{"formula": "amorphous In-Ga-Zn oxide (In:Ga:Zn = 3:1:2)", "case": "O atom (bonded to 2 In and 1 Ga; 1.72 Å from the defect) at interstitial H (charge +1; as a hydroxyl; nearest metals Zn at 2.3 Å, Ga at 2.4 Å, Zn at 2.7 Å, In at 2.8 Å and Ga at 2.9 Å)", "xc": "r2SCAN", "remark": "not checked against measurements; a learned potential made the glass; without the cell's charged background, about 0.2 eV higher per unit of positive charge; with the core hole its sign may differ", "initial-state chemical shift of the O 1s binding energy from its mean in the defect-free film [eV]": 0.09, "initial-state oxygen 1s core-electron binding energy minus that of the same atom without the defect [eV]": 0.27}
{"formula": "film of tantalum-terminated, (111)-oriented rock-salt TaN, 7 atomic planes thick, between two (110) faces of C11b-phase WSi₂", "case": "listed from the bottom up, matched at 3:7:3 surface cells, strained by up to 3.4%, each crystal's close-packed rows turned from the last one's by 19° then 19°", "xc": "r2SCAN", "remark": "an idealized interface; a lower structure may exist", "interface distance d_int between TaN and the top WSi₂ [Å]": 2.34, "shortest interfacial N-Si distance, TaN to top WSi₂ [Å]": 3.70, "shortest interfacial N-W distance, TaN to top WSi₂ [Å]": 3.74, "shortest interfacial Ta-Si distance, TaN to top WSi₂ [Å]": 2.47, "shortest interfacial Ta-W distance, TaN to top WSi₂ [Å]": 2.69}
{"formula": "amorphous InGaZnO₄ quenched at 3 K/ps", "case": "In atom (bonded to 6 O; 2.77 Å from the defect) at interstitial H (charge +1; as a hydroxyl; nearest metals Ga at 2.3 Å, Ga at 2.7 Å, In at 2.8 Å, Zn at 2.9 Å and In at 3.0 Å)", "xc": "r2SCAN", "remark": "such values missed their lab check, which had only other elements; a learned potential made the glass; includes a lasting rearrangement of the glass", "¹¹⁵In C_Q [MHz]": -192, "quadrupolar asymmetry parameter ηQ": 0.83}
{"formula": "alpha-SnO", "sg": "P4/nmm", "case": "N on O's site, with the pure elements as reservoirs", "xc": "HSE06", "remark": "an unsure finite-size correction; not checked against measurements", "defect formation energy at mid-gap [eV]": 3.21, "stable charge state q at midgap EF [e]": -1, "defect formation energy of the -1 charge state for EF at the valence band edge [eV]": 3.38}
{"formula": "In in place of one Si atom in the top plane of the Si-terminated MnP-type RhSi(011) surface", "case": "axes b < a < c", "xc": "rev-vdW-DF2", "remark": "this method missed its lab check on pure metals", "ΔE_sub (In from InH₃(g) − 3/2 H₂(g), Si to Si(s)) [eV]": -1.64, "energy of segregation from the corresponding site 4.2 Å deep to this site (negative if favorable) [eV]": -1.58}
{"formula": "amorphous In-Ga-Zn-O (In:Ga:Zn = 1:3:6)", "case": "Ga atom (neighbours O at 1.85, 1.86, 1.88 and 1.89 Å; nearest metal Ga at 2.95 Å; 5.09 Å from the defect) at an O vacancy holding one H (charge 0; as H on metal; the missing O was bonded to 1 Ga and 3 Zn; nearest metals Zn at 1.5 Å, Ga at 2.1 Å, Zn at 2.6 Å, Zn at 3.1 Å and Ga at 3.2 Å)", "xc": "LAK on r2SCAN geometries", "remark": "not checked against measurements; a learned potential made the glass; the isotropic part lacks core polarization; this form is never the stable one in HSE06", "⁶⁹Ga Fermi-contact hyperfine constant [MHz]": 19.5, "⁶⁹Ga principal HFCC (smallest in magnitude) [MHz]": 18.3, "⁶⁹Ga hyperfine principal value (intermediate in magnitude) [MHz]": 18.8, "largest-magnitude ⁶⁹Ga A-tensor principal component [MHz]": 21.4}
{"formula": "amorphous HfO2 with 6.7 OH per nm²", "case": "inhibitor layer of imidazole (bound by imidazole + OH* → C3H3N2* + H2O), 1.19 nm² cell", "xc": "rev-vdW-DF2//r2SCAN+rVV10", "remark": "r2SCAN+rVV10 missed its lab check on layers' densities and losses; one patch of a glass that a learned potential made; the full layer is unfavourable at 200 °C and 100 Pa", "saturation packing density, limited by available sites or by a loss of over 0.5 eV in energy gain relative to the first molecule [molecules per nm²]": 3.3}
{"formula": "MoOCl(NH₂)⁻ formation by electron attachment to gas-phase MoO₂Cl(NH₂) with loss of a neutral oxygen atom", "xc": "CCSD(T)//ωB97X-D3(BJ)", "remark": "not checked against measurements; some of this molecule's thresholds have a large triples correction", "thermodynamic threshold (T = 0 K) [eV]": 4.96}
{"formula": "NbN", "sg": "Fm-3m", "case": "in tension along [111], other stresses relaxed", "xc": "RPBE", "remark": "the same calculation in r2SCAN missed its lab check; in r2SCAN the structure is unstable, or nearly so, even before it's strained; another distortion may set in much earlier; earlier instabilities weren't tested", "theoretical tensile strength, taken at the first true-stress peak [GPa]": 89.5}
{"formula": "isolated neutral B–Al atom pair", "case": "lowest electronic state found, relative to the separate atoms", "xc": "scalar-relativistic LDA", "remark": "not checked against measurements", "interaction potential at an internuclear distance of 1.3 Å [eV]": 6.040, "interaction potential at an internuclear distance of 1.4 Å [eV]": 2.805, "interaction potential at an internuclear distance of 1.5 Å [eV]": 0.567, "interaction potential at an internuclear distance of 1.6 Å [eV]": -0.920, "interaction potential at an internuclear distance of 1.8 Å [eV]": -2.412}
{"formula": "gaseous nOctSH", "case": "name: 1-octanethiol", "xc": "ωB97M-V//ωB97X-D3(BJ)", "remark": "the ion is at best metastable", "S(3p) character of the attached electron's orbital after anion fragmentation [%]": 98, "√⟨r²⟩ for the orbital holding the added electron in the fragmented anion [Å]": 1.4}
{"formula": "C₂H₅(ads) → CH₃CH(ads) + H(ads) on Si-terminated tetragonal WSi₂(112)", "xc": "harmonic transition-state theory on optB88-vdW//rev-vdW-DF2", "remark": "the same calculation in rev-vdW-DF2 missed its lab check on barriers; the barrier may be too low, as DFT didn't follow the whole path", "base-10 logarithm of the forward reaction rate constant in s⁻¹ at 200 °C": -3.3, "base-10 logarithm of the forward reaction rate constant in s⁻¹ at 300 °C": -0.6, "base-10 logarithm of the forward reaction rate constant in s⁻¹ at 400 °C": 1.4}
{"formula": "copper", "sg": "Fm-3m", "case": "free-standing (110) slab, 3.03 nm thick,, 24 atomic layers, 300 K, current along [001]", "xc": "PBEsol on rescaled r2SCAN geometries", "remark": "not checked against measurements", "width-normalized ballistic conductance at ΔEF = -0.2 eV [G₀/nm]": 33.4, "width-normalized ballistic conductance at ΔEF = -0.1 eV [G₀/nm]": 34.6, "width-normalized ballistic conductance at ΔEF = +0.1 eV [G₀/nm]": 37.2, "width-normalized ballistic conductance at ΔEF = +0.2 eV [G₀/nm]": 38.4}
{"formula": "Rh-terminated Pnma Rh2Si(001) with a flat, clean surface", "case": "cut with its top layer 0.66 Å above the next (Si) layer, primitive surface cell", "xc": "LAK + Boltzmann transport", "remark": "the same calculation in r2SCAN missed its lab check on pure metals", "drift-momentum loss fraction 1 − p on electron scattering (specular = 0)": 0.280, "excess resistivity × film thickness per surface, thick-film limit, mean over current directions [μΩ cm nm]": 8.35, "surface-scattering contribution to the resistivity–thickness product per surface, thick-film limit, current along [010] [μΩ cm nm]": 7.98, "surface-scattering contribution to the resistivity–thickness product per surface, thick-film limit, current along [100] [μΩ cm nm]": 8.74, "pre-relaxation diffuseness 1 - p of electron scattering (0 if perfectly specular)": 0.292, "resistivity size-effect coefficient per surface, Δρ × t, thick-film limit, diffuse limit (p = 0) [μΩ cm nm]": 29.83}
{"formula": "gaseous W(C2H4)(CO)4", "case": "name: tetracarbonyl(ethylene)tungsten", "xc": "ωB97X-D3(BJ)", "min. W-C distance (centre to ligand) [Å]": 1.976, "maximum W–C distance (central atom to ligand) [Å]": 2.287, "smallest C–W–C bond angle [deg]": 85, "max. bond angle C-W-C [deg]": 164, "smallest C-W-C2H4 angle [degrees]": 98, "largest C-W-C2H4 angle [degrees]": 134}
{"formula": "GaN (wurtzite), Zr content 18.8% of cation sites, compensating cation vacancies 6.25% of cation sites", "case": "stress-free, one quasi-random Ga36Zr9N48 cell", "xc": "r2SCAN+rVV10", "average Born effective charge of Ga perpendicular to the c axis [e]": 2.72, "mean Z*zz of Ga (z ∥ c) [e]": 2.80, "average Born effective charge of Zr perpendicular to the c axis [e]": 3.91, "mean Z*zz of Zr (z ∥ c) [e]": 4.62, "average Born effective charge of N perpendicular to the c axis [e]": -2.77, "mean Z*zz of N (z ∥ c) [e]": -2.96}
{"formula": "Hf on W's site in free-standing monolayer 2H-WS2", "xc": "HSE06", "remark": "the spin is unsure; may be a broken-symmetry spin state; such sites, shapes and spins missed their lab check", "net spin magnetic moment (q = 0) [Bohr magnetons]": 0.0}
{"formula": "Zr₂InN MAX phase", "case": "r2SCAN structure", "xc": "r2SCAN", "ballistic conductance per unit area across the (0001) plane [×10¹⁵ S/m²]": 0.413, "ballistic conductance per unit area across the (10-10) plane [×10¹⁵ S/m²]": 0.388, "ballistic conductance per unit area across the (11-20) plane [×10¹⁵ S/m²]": 0.386, "ballistic conductance per unit area across the (10-11) plane [×10¹⁵ S/m²]": 0.398}
{"formula": "pristine CoSi₂(111) terminated by a complete Si–Co–Si triple layer", "case": "C atom (in C2H6N; bonded to 3 H and N; one of 2 alike) of reacted Ta(NMe2)5 (split into C8H24N4Ta (on Co and Si) and C2H6N (on Si)), coverage 0.91 per nm²", "xc": "RPBE ΔSCF on r2SCAN+rVV10 geometries", "remark": "its lab check passed, but had no case like this; other products may be lower", "Fermi-referenced C 1s XPS binding energy calibrated to a single measured peak [eV]": 285.24}
{"formula": "gaseous Ga(nPr)", "case": "name: propylgallium", "xc": "ωB97M-V//ωB97X-D3(BJ)", "remark": "not checked against measurements", "adiabatic ionisation energy [eV]": 7.28}
{"formula": "substitutional Mo on the Ir site in amorphous Ir₄₅Ta₅₅", "case": "mean over sites", "xc": "RPBE on r2SCAN geometries", "remark": "not checked against measurements; a learned potential made the glass; only 2 sites gave a value", "E_sub (vs. bulk Mo and bulk Ir) [eV]": 1.11}
{"formula": "gaseous TaF5(NHMe2)", "case": "name: (dimethylamine)pentafluorotantalum", "xc": "ωB97M-V//ωB97X-D3(BJ)", "cation relaxation energy, E(relaxed) − E(at neutral geometry), for a cation in loosely bound fragments [eV]": -2.41}
{"formula": "one Pd atom on suspended graphene with a C mono-vacancy under 2% tensile biaxial strain", "xc": "HSE06+rVV10 on r2SCAN+rVV10 geometries", "remark": "the same calculation in r2SCAN+rVV10 missed its lab check", "−ΔE_ads at the most stable site, relative to the free atom [eV]": 5.78, "energy at the penetration transition state, referenced to the free atom [eV]": -3.12, "relative energy of the deepest site (zero: adatom on pristine sheet) [eV]": -4.47, "energy of the penetration transition state referenced to the adatom on the pristine sheet [eV]": -1.81}
{"formula": "reaction Ru(CH3C(CH)CHC(CH2)CH3)(dmpd)* → Ru(dmpd)* + CH3C(CH)CHC(CH2)CH3* on Ru(10-15)", "case": "dmpd: 2,4-dimethylpentadienyl", "xc": "optB88-vdW//rev-vdW-DF2", "remark": "the same calculation in rev-vdW-DF2 missed its lab check; the barrier may be far too high, as the path may not begin at the reactant's lowest pose", "Ea from the adsorbed reactant [eV]": 1.08}